Simulation summary

Q: What does r2SCAN give for SrRh2O4 in Pmmn?
A: The volume per atom is 13.4 A^3/atom.

Q: What does r2SCAN give for Al$_3$LiAs$_2$Te$_2$ in P$\bar{4}$m2, no. 115?
A: The volume per atom is 26.1 A^3/atom.